According to HSE06 hybrid DFT, Tc on the Al site (Tc$_\text{Al}$) in AlN (charge -2, spin 2, about Cs symmetry, nucleus: Al with 4 N at 1.82 to 1.91 Å, 3.01 Å from the atom with the most spin, mean of 2 alike) (remark: the isotropic part lacks core polarization) has an isotropic ²⁷Al hyperfine coupling a of 3.39 MHz and an axial ²⁷Al hyperfine coupling b (A∥ = a + 2b) of 0.46 MHz.